DFT results

Crystal & Space group & Method & Result \\
\hline
FeSnAs & P213 & r2SCAN+rVV10 & highest magnetic moment on any atom 2.79 μ_B; saturation magnetization 0.00 T; magnitude of the spin polarisation P at the Fermi energy 0.00 %; min(E_non-FM) − EFM -86 meV per magnetic atom \\
YIr2O6 & P-31m & r²SCAN & net spin moment 0.00 μ_B/atom \\